Simulation summary

We ran RPBE//rev-vdW-DF2 on the reaction Rh(EtCp)(CO)2(g) + 41/2 O3(g) → Rh(s) + 9 CO2(g) + 41/2 O2(g) + 9/2 H2O(g) (remark: this method missed its lab check, putting depositions too far uphill) and found that its electronic reaction energy is -72.64 eV, its reaction free energy with each gas at 1 bar (200 °C) is -80.68 eV, its reaction free energy with each gas at 1 bar (300 °C) is -82.43 eV and its reaction free energy with each gas at 1 bar (400 °C) is -84.14 eV.